Simulation summary

When CaAg6Ga4 (space group P-6m2) is calculated with PET-MAD-S 1.6 (machine-learned potential), the elastic constant C44 is 22.76 GPa and the Voigt-Reuss-Hill Poisson ratio ν_VRH is 0.374.
When a (11-20)-oriented surface of Hf2GaN (space group R3m, no. 160) (4.8 Å slab) is calculated with r2SCAN, the mean distance to the closest neighbouring atom is 2.253 Å, the vertical distance between the film's topmost and bottommost nuclei is 3.140 Å and the minimum nearest-neighbour distance is 2.047 Å.
When TaMoReS6 (space group Cm) is calculated with HSE06+D3, the calculated VBM–CBM gap is 1.15 eV.
When a film with its surfaces parallel to the (100) planes of SrAg5In (~7 Å thick, outermost Ag replaced by Au) is calculated with r2SCAN, the mean density of states in a window of roughly ±0.2 eV centred on EF is 0.332 states/eV per atom.